DFT results

When cubic aluminum sulfide Al3S4 in Fd-3m, No. 227 (under +1.12% shear between [001] and [110]) is calculated with vdW-DF-C09, the density of states within about 0.4 eV of the Fermi level is 0.233 states/eV per atom, the energy relative to the unstrained cell is 0.203 meV/atom and the shear stress is 0.305 GPa.
We ran LDA on La2BiSb3 in Aem2 (-1% biaxial strain in the (001) plane) (remark: doubtful) and found that its density of states within about 0.4 eV of the Fermi level is 0.412 states/eV per atom.
When hexagonal titanium vanadium aluminum nitride Ti2V2AlN3 in P63mc, No. 186 (8 GPa) is calculated with PBE, the density of states within about 0.4 eV of the Fermi level is 0.557 states/eV per atom.
When trigonal AlBNAs in P3m1, No. 156 is calculated with LDA, the density of states within about 0.4 eV of the Fermi level is 0.251 states/eV per atom.
We ran r2SCAN+rVV10+SOC on TaNbC2 in P-6 and found that its density of states within about 0.4 eV of the Fermi level is 0.461 states/eV per atom.
When orthorhombic cobalt nickel silicide CoNi3Si8 in Pmmm, No. 47 is calculated with revTPSS, the density of states within about 0.4 eV of the Fermi level is 0.189 states/eV per atom.
When hexagonal intermetallic YFe2 in P63/mmc, No. 194 (spin-polarized, FM) is calculated with r2SCAN, the density of states within about 0.4 eV of the Fermi level is 0.881 states/eV per atom, the spin polarisation near the Fermi level is -58.10 % and the largest spin moment on one atom is 2.548 μB. When YFe2 (cubic, Fd-3m) is measured, the ordered moment is 1.77 μB (for Fe, from net magnetization and neutron Y moment).
When orthorhombic hafnium zirconium titanium silicide HfZrTi2Si8 in Amm2, No. 38 (+2% isotropic strain within the (001) plane) is calculated with SCAN, the density of states within about 0.4 eV of the Fermi level is 0.269 states/eV per atom.